Calculated properties

(010)-oriented Cd2HgTe3 surface (Imm2), 20.7 Å thin film by MS-PBEl (remark: doubtful: it includes the strain energy of another functional's geometry) -> surface energy 0.18 J/m2
LiC2HO2 (P-1), sulfur substitutional on oxygen (S(O)) (site 2 of 2), 1-in-16 replacement by DFT (r2SCAN) -> lattice constant a 3.414 Å, lattice constant b 5.033 Å, lattice constant c 7.508 Å, mean distance from the doped site to its nearest neighbour 1.710 Å, change in volume per atom 4.958 %
(10-10)-oriented Hf3Ir2RhAl3 surface (P-62m), 12.4 Å thin film by hybrid DFT (HSE06) (remark: doubtful: it includes the strain energy of another functional's geometry) -> surface energy 2.41 J/m2
potassium calcium chloride (KCaCl3) (Cmcm), bismuth substitutional on calcium (Bi(Ca)), 1-in-6 replacement by GW (G0W0@r2SCAN) -> calculated gap between filled and empty levels 3.040 eV
ordered MoAs0.5P0.5 (P-6m2), neutral vacant phosphorus site (Va(P)), 36-atom host supercell, chemical potentials taken from the elemental phases by DFT (r2SCAN) -> defect formation energy 3.76 eV
GdPt2In, thin (10-10)-oriented layer, approximately 8 Å thick by DFT-PBEsol -> net moment 1.77 μB/atom
CaNiPN (P4/nmm), (100) surface, 10.9 Å film by v2-sregTM -> density of states within about 0.2 eV of the Fermi level 0.376 states/eV per atom
HfNbN2 (P-6m2), phosphorus substitutional on nitrogen (P(N)) (next to 3 Hf and 3 Nb), 1-in-24 replacement by r2SCAN+SOC -> density of states within about 0.4 eV of the Fermi level 0.282 states/eV per atom
strontium disulfide (SrS2) (C2/c), neutral vacant strontium site (Va(Sr)), 24-atom cell, Sr-rich growth conditions by r2SCAN+D3(BJ)-ATM -> defect formation energy 7.16 eV
La2Ag3InAl4 (P-4m2), neutral silver-on-lanthanum antisite (Ag(La)), 30-atom host supercell by r2SCAN+rVV10+SOC -> density of states within about 0.4 eV of the Fermi level 0.403 states/eV per atom
SrYCuSeTe2 (Cmcm), nickel substitutional on copper (Ni(Cu)), 1-in-6 replacement by r2SCAN+rVV10 -> net spin moment of the cell 1 μB, largest spin moment on one atom 0.881 μB
Co5Se8 (F-43m) by SevenNet-l3i5 (machine-learned potential) -> shear modulus (Hill average) 15.75 GPa, Young's modulus (Hill average) 42.87 GPa, elastic constant C11 76.78 GPa, elastic constant C12 38.80 GPa, elastic constant C44 13.89 GPa, Poisson's ratio (Hill average) 0.361